DFT results

1. SiH3 adsorbed on Si-terminated IrSi(011) (axes b < a < c) precovered with 10.2 F per nm², 1.57 nm² cell: rev-vdW-DF2 (remark: the surface itself rearranges; the layer rearranges into a lower form than its reference; an adsorbed state may be short-lived; the layer has a lower arrangement that the search missed; the search may have missed a lower arrangement of the layer; may include a further rebuilding of the surface) shortest Si–Ir bond length between adsorbate and surface 2.37 Å, shortest H–Ir bond length between adsorbate and surface 1.64 Å, longest intra-adsorbate Si-H bond length 1.84 Å